PBE0-D3(BJ)//ωB97X-D3(BJ) run on reaction BCl(OH)2(g) + e⁻ → BCl(OH)⁺(g) + OH(g) + 2e⁻ (remark: not checked against measurements) finished: thermochemical threshold E_th(0 K) = 13.27 eV
r2SCAN+rVV10 run on 180° domain wall on (010) in polar orthorhombic (Pca21) ZrO2, with the tetragonal pattern reversed and the polar layers in register, which is locally Pbca, at +2% biaxial strain across the polar axis finished: average bond length of Zr in the domain interior = 2.181 angstrom, l_av(Zr), domain wall = 2.177 angstrom, avg. Zr bond length, DW migration TS = 2.226 angstrom
transition-state theory on optB88-vdW//r2SCAN+rVV10 run on amorphous MoO3 with 4.1 OH/nm² (model of the native oxide on Mo), reaction OH* + BuPO3H2 → O2P(OH)Bu* + H2O (BuPO3H2 = butylphosphonic acid), 1.46 nm² cell, gas at 10 Pa (remark: not checked against measurements; one patch of a glass that a learned potential made; the path is probably at a poor site) finished: Arrhenius activation energy for product desorption into the gas phase at 250 °C = 1.04 eV, log10 of the desorption rate constant of the gaseous product in s⁻¹ at 250 °C = 7.0
r2SCAN+rVV10 run on organosilicate glass (SiCOH) with two methyl groups to three Si (modelled as Si27C18O45H54), reaction Si-CH3 + H2 → Si-H + CH4 of one molecule with one Si-CH3 bond, at one 1.83 Å bond picked for a low transition state, with the attacked Si bonded to 3 O and 1 C, and the leaving C to 3 H and 1 Si at angles of 110°, 111° and 113° to the bond (remark: not checked against measurements; the glass is a bond-switching model) finished: pre-reaction complex (PRC) formation energy from the free gas molecule and the empty glass host = -0.04 eV
rev-vdW-DF2 run on graphene with an adsorbed Ir_4 cluster, unreacted with the surface (remark: the same calculation in r2SCAN+rVV10 missed its lab check) finished: energy of the heaped or upright form less the flat-lying form = -0.85 eV
r2SCAN on HSE06 geometries run on InGaZnO4 (IGZO) (space group P2/m), N_O-Zn_Ga pair, Ga and Zn ordered in rows, charge +3, spin 1/2, on the O site with 1 Ga and 3 In at a mean 2.15 Å, about C1 symmetry, nucleus: O with 1 N at 1.35 Å and 3 Zn at 2.07 to 2.19 Å, 1.35 Å from the atom with the most spin finished: ¹⁷O quadrupolar coupling constant C_Q = -11.2 MHz, integrated spin magnetization in the atom's Voronoi volume = 0.119 electrons
DFT-PBEsol run on polar orthorhombic (Pca21) Hf0.5Zr0.5O2 with Eu on 6.25% of the cation sites and compensating vacancies on 1.56% of the O sites, stress-free, one quasi-random Hf15Zr15Eu2O63 cell (remark: not checked against measurements) finished: lattice parameter a = 5.261 angstrom, b-axis length = 5.054 angstrom, lattice constant c = 5.089 angstrom
scalar-relativistic PBE0 run on an isolated pair of neutral Fe atoms, lowest electronic state found, relative to the separate atoms (remark: not checked against measurements) finished: E_int at R = 1.2 Å = 18.44 eV, E_int at R = 1.3 Å = 11.01 eV, E_int at R = 1.4 Å = 6.984 eV, E_int at R = 1.5 Å = 4.389 eV, E_int at R = 1.6 Å = 2.725 eV, E_int at R = 1.8 Å = 0.548 eV
r2SCAN+rVV10 run on Cl/RuAl(110) with 16.0 Cl atoms nm⁻² adsorbed on the originally clean surface, removal of one surface atom as AlCl3(g), 1.00 nm² cell (remark: not checked against measurements; a rebuilt layer, which a real surface needn't reach; an upper bound; r2SCAN+rVV10's magnetism here may be an artefact) finished: E_removal (easiest site found, any ligands from the surface) = 0.42 eV
r2SCAN+rVV10 run on a free-standing (001) film of 6 cation layers cut from tetragonal (P42/nmc) HfO2, indexed on a 3.6 × 3.6 × 5.2 Å cell, with 2 HF taken up on each face per 25 Å² cell (remark: not checked against measurements; it may have no barrier to the lower form; only metastable) finished: surface stress f_xx (x along the 5.04 Å cell edge, tensile > 0) = -3.28 N/m, surface stress perpendicular to the 5.04 Å cell edge (tensile positive) = -2.84 N/m, absolute shear surface stress along the 5.04 Å lattice vector = 0.28 N/m
r2SCAN+rVV10 run on AlN(0001), with NH2 on three in four of the top Al atoms and NH3 on the rest, band of the wag of NH2 bonded to Al (mixed with the torsion of NH2 bonded to Al; motion of the slab's own bonds; the 3rd highest in wavenumber of 3 such; 6 modes per cell), 1.0 nm² cell (remark: the slab has an unscreened polarization field) finished: harmonic vibrational frequency (intensity-weighted average) = 575 cm⁻¹, vibrational wavenumber in the harmonic approximation with hydrogen exchanged for deuterium = 435 cm⁻¹
LC-ωPBE-D3(BJ)/SMD//B3LYP-D4 run on the aqueous cleavage of the Si-O bond of Si(CH3)2(OH)-OSi(OH)3 (a cluster model of a low-k organosilicate) by F⁻, 3 further explicit waters, etchant at 1 mol/L, direct path with no adduct (remark: this method missed its lab check) finished: ΔG of the reactant complex vs. separated reactants (25 °C) = 9.2 kJ/mol, ΔG(separated reactants → TS, 25 °C) for concerted Si–F formation and Si–O cleavage = 114.4 kJ/mol, G_rel of the product complex (25 °C, reference: infinitely separated reactants) = 40.1 kJ/mol
HSE06-D3//r2SCAN+rVV10 run on SiMe3(OMe) adsorbed on bare Cu2O(111), coverage 0.81 per nm², intact (remark: not checked against measurements) finished: E_slab+ads − E_slab − E_ads,free = -1.38 eV
r2SCAN with HSE06 band edges run on rutile tin dioxide (space group P42/mnm), Zn_i (remark: a further charge may be stable; a lower state may be missing) finished: highest stable charge state = 2 e, lowest stable net charge = 0.00 e
CCSD(T)//ωB97X-D3(BJ) run on gas-phase NbOBr3 fragmenting into NbOBr2 and atomic bromine (remark: not checked against measurements; some of this molecule's thresholds have a large triples correction) finished: energy required to break the bond at T = 0 K = 3.78 eV
PBE0-D3(BJ)/SMD//B3LYP-D4 run on Ge-Ge bond cleavage by F⁻ in the germanium cluster model GeH(OH)2-GeH3 in water, 3 further explicit waters, etchant at 1 mol/L, associative path (remark: this method missed its lab check; ωB97M-V's barriers for Ge and SiGe are far above those from measured etch rates) finished: Gibbs free energy of activation ΔG‡ at 25 °C for the greatest climb from the reactants or any previously reached minimum = 116.6 kJ/mol, common logarithm of the transition-state theory (TST) rate per bond per second in 1 molar etchant at 25 °C = -7.6
RPBE//rev-vdW-DF2 run on elementary step CNC(CH2)NC* → CH2CNC* + CN* on CoSi(100) with mixed Co/Si termination finished: energy barrier for the surface reaction from the adsorbed initial state = 1.50 eV
scalar-relativistic CCSD(T) run on neutral Ar atom interacting with a neutral Lu atom in vacuum, lowest electronic state found, head-on collision, by centre-of-mass energy (remark: not checked against measurements) finished: r_min(E = 1000 eV) = 0.589 angstrom
ωB97M-V/SMD//B3LYP-D4 run on the aqueous cleavage of the Si-N bond of Si(NH2)2F-NH2 (a cluster model of silicon nitride) by H3PO4, 3 further explicit waters, etchant at 1 mol/L, associative path (remark: this method missed its lab check) finished: G(INT3, adduct) − G(separated reactants) at 25 °C = -49.7 kJ/mol, ΔG(INT4) vs. separated reactants (adduct, 25 °C) = -74.7 kJ/mol, free energy at 25 °C of the 5th transition state, with 3 H transfers, taking the separated reactants as zero = -66.4 kJ/mol, Gibbs free energy of the fifth intermediate (adduct) relative to the separated reactants at 25 °C = -119.7 kJ/mol, G_rel of the 6th TS (Si–N bond scission, T = 25 °C, zero at separated reactants) = -78.4 kJ/mol, G_rel of the product complex (25 °C, reference: infinitely separated reactants) = -113.6 kJ/mol
rev-vdW-DF2 run on Si(110), with one H on each top Si atom, band of the Si-H stretch of SiH bonded to three Si (4 modes per cell) at the reacting site after the step Si-H* + MoO2Cl2 → Si-MoO2Cl* + HCl, 1.3 nm² cell (remark: not checked against measurements; the product may have lower forms) finished: IR intensity per cell with the field normal to the surface = 12 km/mol
r2SCAN+rVV10 run on (101)-oriented alpha-cristobalite SiO2 with 4.9 Q3 Si-OH surface sites per nm², band of the bend of CH bonded to two C and Hf (the 5th highest in wavenumber of 5 such; 2 modes per cell) at the reacting site after the step O-H* + Hf(MeCp)2Me(OMe) → O-Hf(MeCp)2(OMe)* + CH4, 1.6 nm² cell (remark: not checked against measurements; the product may have lower forms) finished: IR intensity per cell with the field normal to the surface = 5.8 km/mol
harmonic transition-state theory on rev-vdW-DF2 run on reaction MoO2Cl2* + H* → MoO2Cl* + HCl* on Si-terminated tetragonal MoSi2(112) precovered with 7.3 H per nm², 1.24 nm² cell (remark: this method missed its lab check on clean surfaces' barriers; the surface itself rearranges; the layer rearranges into a higher form than its reference, and a lower one may exist; an adsorbed state may be short-lived; it may split as it lands; the barrier may be far too high, as the path may not begin at the reactant's lowest pose; may be too fast, as any rise to the separated fragments isn't counted) finished: common logarithm of the rate constant of the forward reaction in s⁻¹ per site, at 200 °C and unit coverages = -13.9, common logarithm of the rate constant of the forward reaction in s⁻¹ per site, at 300 °C and unit coverages = -9.2, common logarithm of the rate constant of the forward reaction in s⁻¹ per site, at 400 °C and unit coverages = -5.8
r2SCAN+rVV10//rev-vdW-DF2 run on conversion of adsorbed RhCl(PF3)2 and adsorbed AlI2 into adsorbed Rh(PF3)2 and adsorbed AlClI2 on Al/Rh-terminated RhAl(110) (remark: this method puts whole depositions too far uphill; a pose with a barely broken bond is lower) finished: reaction energy relative to isolated adsorbed species, without coadsorbate interactions = -0.87 eV
scalar-relativistic r2SCAN run on neutral Ti atom interacting with a neutral Mn atom in vacuum, lowest electronic state found, head-on collision, by centre-of-mass energy (remark: not checked against measurements) finished: r_min(E = 300 eV) = 0.688 angstrom, r_min(E = 1000 eV) = 0.504 angstrom, r_min(E = 3000 eV) = 0.3376 angstrom
B2GP-PLYP-D3(BJ)//ωB97X-D3(BJ) run on gas-phase SnCl2Br fragmenting into SnClBr and atomic chlorine (remark: not checked against measurements) finished: energy required to break the bond at T = 0 K = 1.79 eV
ωB97X-D3(BJ) run on gaseous SnCl2(py)⁻, doublet, anion of: dichloro(pyridine)tin finished: energy of zero-point vibrations = 2.431 eV
DFT-HSE06 run on polar orthorhombic (Pca21) Hf0.5Zr0.5O2 with Al on 6.25% of the cation sites, Sc on 6.25% of the cation sites and compensating vacancies on 3.12% of the O sites, stress-free, one quasi-random Hf14Zr14Al2Sc2O62 cell, single domain, axis 1 the long one and 3 along the polarization as counted from fluorite (remark: not checked against measurements; a more distorted form of the stress-free polar phase is lower) finished: e33 = -1.69 C/m², e31 = -1.02 C/m², e32 = -2.26 C/m², e15 = -0.05 C/m², e24 = 1.17 C/m²
rev-vdW-DF2 run on cyclo[CH2CH2CH2CH2CH2CH2CHCH] adsorbed on Cu(111) finished: minimum adsorbate–surface C–Cu distance = 2.38 angstrom, longest C-C bond length in the adsorbate = 1.54 angstrom
DD-PBE0 on r2SCAN+rVV10 geometries run on rutile-structured TiO2 with Ti-site co-substitution of 1 Al and 1 Ta per 8-f.u. supercell, lowest arrangement found, (110) film clamped to the lattice of IrO2, space group Cm (remark: not checked against measurements; for one orientation of the dopants) finished: calculated energy band gap = 3.40 eV
r2SCAN+rVV10 run on Si28B6P4O75 glass (a borophosphosilicate with Si, B and P in the atomic proportions 14:3:2), reaction B-O + HCl → B-Cl + H-O of one molecule with one B-O bond, mean over 3 typical bonds (remark: barely checked against measurements; the glass is a bond-switching model; probably about 0.2 eV too low, to judge by coupled cluster on molecules; at some sites the attacked bond doesn't fully break) finished: ΔE‡ (relative to the separated gas molecule and glass) = 1.32 eV, E_act with respect to the molecule's most favorable state next to the bond = 1.49 eV
DFT (LDA) run on wurtzite GaN with Mg on 8.33% of the cation sites and Zr on 8.33% of the cation sites, (0001) film at +2% biaxial strain, one quasi-random Ga40Mg4Zr4N48 cell, single domain (remark: the same calculation in r2SCAN+rVV10 missed its lab check) finished: clamped-film piezoelectric coefficient d33,f along the film normal = 5.76 pm/V
RPBE-D3//r2SCAN+rVV10 run on Si(OEt)4 adsorbed on bare bixbyite In2O3(111), coverage 0.56 per nm², intact (remark: not checked against measurements) finished: E_slab+ads − E_slab − E_ads,free = -1.42 eV